| Crystal | Space group | System | Functional | Remark | Result |
|---|---|---|---|---|---|
| hydroxylated monoclinic ZrO2(-111), with 4.5 bridging OH per nm² | - | reaction O-H* + Hf(NMe2)4 → O-Hf(NMe2)3* + HNMe2 (Hf(NMe2)4 = tetrakis(dimethylamido)hafnium) at a full inhibitor layer of ethanol (bound by EtOH + OH* → C2H5O* + H2O; 4.5 per nm²), less one molecule per cell,, 1.33 nm² cell | r2SCAN+rVV10 | not checked against measurements | ΔE$_{TS}$ (vs. separated reactants) -1.04 eV; E$_{TS}$ − E$_{IS}$, with the adsorbed state as initial state (IS) 0.05 eV; transition-state destabilization by the inhibitor (positive if raised), inhibited minus uninhibited surface at their respective best sites 1.44 eV; reaction energy with the products still adsorbed, referenced to the separated reactants -2.06 eV; energy of the separated products relative to the separated reactants -1.26 eV |
| fragmentation pathway [SiHI$_2$]⁺ → SiI$_2$ + [H]⁺ (gas phase) | - | - | ωB97M-V//ωB97X-D3(BJ) | not checked against measurements | 0 K dissociation energy 8.12 eV |
| BCl$_3$ on Si(100)-(2×1) where every dimer carries one OH on one atom and one H on the other, the OH always on the same side of the row | - | 0.85 intact molecules per nm² | r2SCAN+rVV10 | at best metastable, as a reacted form is lower in r2SCAN+rVV10 | surface preparation energy (distortion to the adsorption geometry) 0.39 eV; adsorbate distortion energy 1.24 eV; interaction energy of adsorbate and substrate frozen in their adsorbed geometries -2.69 eV; E$_{ads}$,nl (nonlocal dispersion part of the adsorption energy) -0.33 eV; change in vibrational zero-point energy (ZPE) due to adsorption 0.03 eV; largest harmonic wavenumber of the adsorbed species 836 1/cm |
| low-cristobalite SiO$_2$ (101) facet terminated by single silanols at 4.9/nm² | - | C atom (in C2H5Zn; bonded to 3 H and C) of the adsorbed product of the step O-SiMe3* + ZnEt2 → O-ZnEt* + SiMe3Et (earlier: SiMe3(NMe2) binds at O-H and loses NMe2 as HNMe2), adsorption density 0.61 nm⁻² | r2SCAN on r2SCAN+rVV10 geometries | the product may have lower forms | atoms-in-molecules (AIM) charge on C in the ground state 0.00 e; Bader charge of C with the core hole (hole charge included) -1.05 e; screening electrons gained by the adsorbate with the core hole (Bader count, which overstates charge transfer) 0.10 |
| amorphous In-Ga-Zn oxide (In:Ga:Zn = 4:2:3) | - | In atom (bonded to 6 O; 2.44 Å from the defect) at interstitial H (charge -1; as a hydroxyl; nearest metals In at 2.4 Å, In at 2.5 Å, Ga at 2.9 Å, Ga at 2.9 Å and In at 3.1 Å) | r2SCAN | not checked against measurements; a learned potential made the glass; it may ionize in a larger cell; metals trap two of the electrons, and in HSE06 such forms are almost never as stable as charge +1; includes a lasting rearrangement of the glass; without the cell's charged background, about 0.2 eV higher per unit of positive charge; with the core hole its sign may differ | initial-state In 1s core-level shift (CLS) from the mean In binding energy in the defect-free film -0.21 eV; change in the atom's initial-state In 1s binding energy on introducing the defect -0.43 eV |
| the reaction CCHCHCCHO* + O* → CCHCHCCO* + OH* on Rh(211) | - | - | optB88-vdW//rev-vdW-DF2 | not checked against measurements | energy change of the surface reaction, each species adsorbed on its own -0.14 eV |
| monoclinic HfO2 | P21/c | Si on Hf's site next to interstitial O, in its lowest form at each charge | HSE06 | not checked against measurements | (0/2-) defect level above the top of the valence band 2.51 eV; pressure coefficient of the energy separation from the VBM up to the (0/-2) level -24 meV/GPa; shift per unit pressure of the (0/-2) trap depth measured from the conduction band edge, E$_C$ − E$_T$ 24 meV/GPa |
| bare anatase TiO2(101) | - | ordered monolayer of the thiol C11H22S (R-SH → RS* + H*, R = undec-10-enyl, H* on a surface anion), 3.45 molecules per nm², 2 per cell | rev-vdW-DF2 | protons moved, so the layer isn't quite the equation's product | N$_{gauche}$ in the tails 0 per cell; ⟨N$_{bonds}$⟩ (molecule–surface) 1 per molecule; mean molecule–substrate sulfur–titanium bond distance 2.77 Å |
| AbA BcB CbC AcA polytype of 4-layer WS$_2$ | - | stacking listed bottom to top, anions in uppercase | LDA | not checked against measurements | vdW gap d$_{vdW}$ between layers 1 and 2 from the bottom (atomic plane to atomic plane) 2.937 Å; vdW gap d$_{vdW}$ between layers 2 and 3 from the bottom (atomic plane to atomic plane) 2.945 Å; vdW gap d$_{vdW}$ between layers 3 and 4 from the bottom (atomic plane to atomic plane) 2.937 Å |
| amorphous In-Ga-Zn oxide (In:Ga:Zn = 3:1:2) | - | O atom (bonded to 2 In and 2 Zn; 3.41 Å from the defect) at interstitial H (charge -1; as a hydroxyl; nearest metals Zn at 2.5 Å, Ga at 2.9 Å, In at 2.9 Å, Ga at 2.9 Å and In at 3.0 Å) | LAK on r2SCAN geometries | such values missed their lab check; a learned potential made the glass; it may ionize in a larger cell; metals trap two of the electrons, and in HSE06 such forms are almost never as stable as charge +1; the sign means little, as η is near 1 | ¹⁷O quadrupole coupling constant (C_Q) -1.30 MHz |
| substitutional defect In_Sn in an unsupported 1T-SnS$_2$ sheet one monolayer thick | - | - | rev-vdW-DF2 | - | favoured charge state q for E$_F$ in the middle of the gap -1 e |
| the gas-phase reaction SiHMe(OEt)2 + HF → SiHMeF(OEt) + EtOH | - | - | PBE0-D3(BJ) | - | absolute wavenumber of the transition state's imaginary normal mode 472 1/cm; breaking F-H bond length in the transition state 1.277 Å; breaking Si-O bond length in the transition state 1.808 Å; d(O-H) of the forming bond in the transition state 1.090 Å; d(Si-F) of the forming bond in the transition state 2.023 Å |
| am-InGaZnO$_4$ | - | O atom (bonded to 3 In; 3.34 Å from the defect) at interstitial H (charge +1; as a hydroxyl; nearest metals Ga at 2.5 Å, In at 2.7 Å, In at 2.8 Å, Ga at 3.1 Å and In at 3.1 Å) | LAK on r2SCAN geometries | such values missed their lab check; a learned potential made the glass | ¹⁷O quadrupole coupling constant (C_Q) 4.40 MHz |
| Ru(0001)-p(2×2)-O (θ = 1/4, hcp sites) | - | surface Ru atom (bonded to 9 Ru, and to I of the adsorbate; 1.2 Å below the adsorbate-free surface's top heavy atom; one of 5 alike) beside reacted SiI4 (split into ISi (on O and Ru) and 3 × I (on Ru)), adsorption density 0.99 nm⁻² | r2SCAN ΔSCF on r2SCAN+rVV10 geometries | its lab check passed, but had no case like this; other products may be lower | Ru 3d5/2 core-level binding energy relative to E$_F$ (calibrated against one experimental peak) 279.59 eV; Ru 3d5/2 chemical shift referenced to the substrate's own Ru 3d5/2 line -0.40 eV; Ru 3d5/2 core-level shift excluding final-state screening, relative to the same line of the substrate -0.35 eV; final-state contribution to the Ru 3d5/2 core-level shift relative to the substrate peak -0.05 eV |
| Mo(s) formation from MoO$_2$Br$_2$(g) and 3 HCOOH(g) with 3 CO$_2$(g), 2 HBr(g) and 2 H$_2$O(g) as by-products | - | - | ωB97M-V with measured sublimation enthalpies | this method missed its lab check | reaction enthalpy at 298 K -1.36 eV |
| alpha-Al2O3 | R-3c | Mg on Al's site, charge 0, spin 1/2, about C1 symmetry, nucleus: Mg with 6 O at 1.90 to 2.34 Å, part of the defect, 2.34 Å from the atom with the most spin | r2SCAN on HSE06 geometries | - | ²⁵Mg quadrupolar coupling constant C$_Q$ 8.28 MHz; Voronoi spin population of the atom 0.003 electrons |
| reaction Co(CH3NC(CH3)NCH2)* → Co* + CH3NC(CH3)NCH2* on Co/Si-terminated CoSi(100) precovered with 6.8 SiCl per nm² | - | lateral cell area: 1.17 nm² | r2SCAN+rVV10//rev-vdW-DF2 | the same calculation in rev-vdW-DF2 missed its lab check on clean surfaces' barriers; the layer has a lower arrangement that the search missed; the saddle has no imaginary mode on a rigid slab; the energy of spin polarization is rev-vdW-DF2's; the layer rearranges into a lower form than its reference; the slab's lower magnetic state isn't used; it binds differently on the clean surface | change in transition-state energy from the clean surface, with both energies relative to the gas -0.48 eV |
| amorphous InGaZnO_x (In/Ga/Zn molar ratio 1/3/6) | - | Zn atom (bonded to 4 O; 2.76 Å from the defect) at an O vacancy holding two H (charge 0; as two H on metals; the missing O was bonded to 1 Ga and 3 Zn; nearest metals Ga at 1.9 Å, Zn at 2.0 Å, Zn at 2.0 Å, Zn at 2.3 Å and Ga at 3.4 Å) | r2SCAN | such values missed their lab check; a learned potential made the glass | zinc-67 quadrupolar coupling C_Q 36.3 MHz; asymmetry parameter η of the electric field gradient tensor 0.72 |
| vacancy-compensated Ni-doped Hf$_{0.5}$Zr$_{0.5}$O$_2$ (monoclinic, P21/c) with 9.38% Ni on cation sites and 4.69% vacancies on O sites | - | zero external stress, random alloy modelled by one Zr$_{15}$Hf$_{14}$Ni$_3$O$_{61}$ SQS | r2SCAN | - | average clamped static dielectric constant 18.0; minimum principal value of the static relative permittivity tensor at fixed strain 15.5; intermediate principal static dielectric constant at constant strain 18.8; highest principal static k value at fixed strain 19.9 |
| non-crystalline In-Ga oxide of metal composition In:Ga = 3:1 | - | O atom (bonded to 3 In and 1 Ga; 3.67 Å from the defect) at interstitial H (charge -1; as a hydroxyl; nearest metals In at 2.6 Å, In at 2.7 Å, In at 2.8 Å, In at 2.9 Å and In at 3.1 Å) | LAK on r2SCAN geometries | such values missed their lab check; a learned potential made the glass; it may ionize in a larger cell; metals trap two of the electrons, and in HSE06 such forms are almost never as stable as charge +1 | ¹⁷O quadrupole coupling constant (C_Q) 3.29 MHz |
| gas-phase reaction Mg(acac)2(NHMe2) → Mg(acac)2 + HNMe2 | - | acac: acetylacetonato | PBE0-D3(BJ) | not checked against measurements | bond dissociation enthalpy at 298 K 64.2 kJ mol⁻¹; entropy change of the reaction at 298 K and 1 bar 149 J/(mol K) |
| Si$_3$Ge (P-4m2) with a substitutional Sb concentration of 2.5×10²⁰/cm³ (0.694% of Si lattice sites) | - | ordered alloy, periodic array of neutral dopants, site beside 2 Si and 2 Ge, at the undoped r2SCAN lattice, site symmetry mm2, no spin-orbit coupling | r2SCAN | not checked against measurements; another form is close in energy, and other methods may prefer it | relative band velocity at E$_F$ (doped/undoped, with the dopant-array band-folding correction) 1.01; fraction of spectral weight remaining in the unfolded band at the Fermi surface (FS) 99 %; site-projected band weight on Sb (Fermi surface) 1.6 %; percentage contribution of the replaced atom to the undoped band at the Fermi level 0.5 % |
| gas-phase reaction GaMe3(py) → GaMe3 + pyridine | - | py: pyridine | PBE0-D3(BJ) | this method missed its lab check | bond dissociation enthalpy at 298 K 75.5 kJ mol⁻¹; entropy change of the reaction at 298 K and 1 bar 162 J/(mol K) |
| (3 NH$_2$ + 1 NH$_3$) per 4 top Al atoms on AlN(0001) | - | tricarbonyl(trimethylenemethane)ruthenium adsorbed, lateral cell area 1.00 nm², under 10 Pa of gas | transition-state theory on optB88-vdW//r2SCAN+rVV10 | not checked against measurements; the polar slab has an unscreened field | log10 θ$_{eq}$ of the intact molecule at 250 °C, neglecting reactions -7.8 |
| reaction Rh(CO)$_2$(NO)(g) + e⁻ → Rh(CO)$_2$(g) + NO⁺(g) + 2e⁻ | - | - | PBE0-D3(BJ)//ωB97X-D3(BJ) | not checked against measurements | 0 K thermochemical threshold energy 11.44 eV |
| skutterudite BaRu$_4$Sb$_{12}$ | - | crystal structure from r2SCAN | HSE06 + Boltzmann transport with a constant mean free path | not checked against measurements | orbital MR (B ⊥ I, Bλ = 100 T nm, three-axis average) 3.6 %; orbital MR (B ⊥ I, Bλ = 1000 T nm, three-axis average) 80 %; orbital magnetoresistance with field parallel to current (average of three axes, B times mean free path = 100 T nm) 1.4 %; orbital magnetoresistance with field parallel to current (average of three axes, B times mean free path = 1000 T nm) 17 % |
| gaseous Ti(NCO)(OMe)3 | - | name: (isocyanato)trimethoxotitanium | ωB97X-D3(BJ) | - | Ti–N separation 1.933 Å; centre-to-ligand Ti–O distance 1.774 Å; N-Ti-O bond angle 110 degrees; O-Ti-O bond angle 109 degrees |
| perovskite-type CaTiO$_3$ in which lanthanum replaces 3 of the calcium atoms and aluminum replaces 3 of the titanium atoms in 8 formula units | - | one special quasirandom structure, stress-free geometry, space group P1, pseudocubic a ≤ b ≤ c, mechanically clamped single domain at 0 K | r2SCAN+rVV10 with PBEsol's Born charges and ε∞ | this method missed its lab check; the perovskite cell's tilts and polarity may come from its cation order; the cell is polar, so this may be a frozen ferroelectric's response; r2SCAN+rVV10 overestimates undoped CaTiO3's permittivity | orientationally averaged static dielectric constant 63.7; static dielectric tensor component ε$_{aa}$ 71.2; b-axis static dielectric constant 77.2; static dielectric constant along c 42.8 |
| V_O defect in the interface region of a-Al$_2$O$_3$ on a-In$_3$GaZn$_2$O$_8$ | - | 2.1 Å deep in the a-Al$_2$O$_3$ layer measured from interface 2, bonded to 2 Al | HSE06 | one site in one model; one charge is only metastable; this method missed its lab check | (+1/0) charge transition level above the a-In$_3$GaZn$_2$O$_8$ VBM 2.42 eV; E$_C$ − E$_t$ (+1/0, a-In$_3$GaZn$_2$O$_8$) -0.16 eV; (+1/0) charge transition level above the a-Al$_2$O$_3$ VBM 2.83 eV; E$_C$ − E$_t$ (+1/0, a-Al$_2$O$_3$) 2.61 eV |
| Al_Si substitutional defect at the coincidence-site interface of B20-type CoSi(001) and Ti-terminated TiN(111) | - | one solute per 1.15 nm² of interface, lattice-matched at 6:15 surface cells with a 0° twist, mismatch strain of 1.5% and -2.4% taken up by TiN | r2SCAN | this method missed its lab check; an idealized interface, with no sites tried inside the TiN; the host has moments that may be an artifact; the interface was relaxed in a higher electronic state; the conductor would break within itself first | free-surface minus interface segregation energy per solute atom (Rice-Wang, negative = embrittling), with the solute on the TiN fracture surface 2.47 eV; change in interfacial work of separation ΔW$_{sep}$ per area, solute on the TiN side after fracture 0.34 J/m2 |
| Si-terminated MoSi$_2$(10$\bar{1}$1) slab (hexagonal bulk structure) with O$_2$ adsorbed | - | - | detailed balance with unit sticking on RPBE//rev-vdW-DF2 | the same calculation in rev-vdW-DF2 missed its lab check on binding energies | log10(k$_{des}$/s⁻¹) at 200 °C -6.6; log10(k$_{des}$/s⁻¹) at 300 °C -2.6; log10(k$_{des}$/s⁻¹) at 400 °C 0.1 |
| amorphous InGaZnO_x (In/Ga/Zn molar ratio 1/1/4) | - | hydroxyl's O at interstitial H (charge -1; with two electrons trapped on metals) | HSE06 ΔSCF on r2SCAN geometries | a learned potential made the glass; without the cell's charged background, about 0.2 eV higher per unit of positive charge; most sites may ionize in a larger cell; some sites aren't minima in HSE06; some sites include a lasting rearrangement of the glass; most sites are probably less stable than at charge +1 | ΔE$_B$(O 1s) relative to the O average in the defect-free film (mean of 16 sites) 0.97 eV; O 1s core-level binding energy shift relative to the O average in the defect-free film (minimum over 16 sites) 0.18 eV; O 1s chemical shift with respect to the average O 1s binding energy in the defect-free film, highest of 16 sites 2.37 eV |